junction between β-(Al$_x$Ga$_{1-x}$)$_2$O$_3$ (x = 0.125) and β-AlGaO$_3$, pseudomorphic on β-Ga$_2$O$_3$(010)
functional: a dielectric-dependent hybrid + spin-orbit coupling
conduction band offset (β-AlGaO$_3$ relative to β-Al$_{0.25}$Ga$_{1.75}$O$_3$): 0.825 eV
theoretical band gap E$_g$ of β-Al$_{0.25}$Ga$_{1.75}$O$_3$: 5.240 eV
theoretical band gap E$_g$ of β-AlGaO$_3$: 6.116 eV